Simulation summary

DFT (r2SCAN) gives LiNbFeSn [F-43m] a formation energy of -0.11 eV atom⁻¹.
DFT (r2SCAN) predicts that Zr6IrCu5 [Cmmm] has a Zr 4d partial density of states at the Fermi level per eV per Zr atom of 1.24, an Ir 5d partial density of states at the Fermi level per eV per Ir atom of 0.22 and a Cu 3d partial density of states at the Fermi level per eV per Cu atom of 0.20.
DFT (r2SCAN) gives YCu2PuO2S2 [P4mm] a nearest-neighbour Y–O distance of 2.23 Å, a nearest-neighbour Pu–O distance of 2.31 Å and a nearest-neighbour Cu–S distance of 2.39 Å.
r2SCAN + spin-orbit coupling gives Sr2TeS [P6_3/mmc] a SOC-induced valence-band spin splitting of 0.00 meV, a valence-band spin-splitting strength αv of 0.00 eV Å, a spin-splitting energy ΔE (CB) of 0.00 meV and a spin-splitting strength α in the conduction band of 0.00 eV Å.
DFT (r2SCAN) predicts that WRuPt4 [C2/m] has a shear modulus G of 134 GPa, a modulus of elasticity in tension of 350 GPa, a Poisson's coefficient ν of 0.30, a density of 19.8 g/cm³, an incompressibility K of 296 GPa and a universal anisotropic index of 0.39.
DFT (r2SCAN) predicts that LaZrRh [P4/nmm] has an unscreened Drude plasma energy of 4.40 eV, a minimum principal-axis bare plasma energy ħω_p,min of 4.22 eV, a ħω of the lowest plasmon of 12.24 eV, a solar absorptance of an opaque sample of 45 %, a luminous transmittance of a 10 nm thick film of 27 % and a hyperbolic window width of 0.00 eV.
DFT (r2SCAN) predicts that Mg3NiPt2In3 [P-62m] has a 11 component of the elastic stiffness tensor in Voigt notation of 163 GPa, a 12 component of the elastic stiffness tensor in Voigt notation of 88.6 GPa, a 13 component of the elastic stiffness tensor in Voigt notation of 79.6 GPa, a 33 component of the elastic stiffness tensor in Voigt notation of 90.0 GPa and a 44 component of the elastic stiffness tensor in Voigt notation of 52.6 GPa.
r2SCAN+U gives NaInNpBr6 [P-31c] a magnitude of ms(Np) with SOC of 2.86 μB.
hybrid DFT (HSE06) predicts that AgInSeS [I2_12_12_1] has a calculated electronic band gap of 1.23 eV.
r2SCAN+rVV10 gives Ba2AuO2Br [R-3m] a CBM effective mass of 0.70 m_e.
r2SCAN+U predicts that BaSn2VF8 [P-1] has a paramagnetic Curie–Weiss temperature of 0.32 K.
DFT (r2SCAN) gives Fr4KF5 [I4/m] a K 3p orbital occupancy per atom of 6.0, an occupied K 3p band center relative to the valence band maximum of -10.56 eV, a F 2p orbital occupancy per atom of 5.8 and an occupied F 2p band center relative to the valence band maximum of -0.59 eV.
r2SCAN+U gives NaPuCl6 [Fm-3m] a formation energy of -1.69 eV atom⁻¹.
DFT (r2SCAN) gives MoRhPt6 [C2/m] a cell volume per atom of 15.0 A^3/atom.
DFT (r2SCAN) predicts that ZrMnFe [Pm] has a cell volume per atom of 15.5 A^3/atom.
DFT (r2SCAN) gives K2NbTe3O12 [R-3m] a calculated SOC-corrected band gap of 0.00 eV.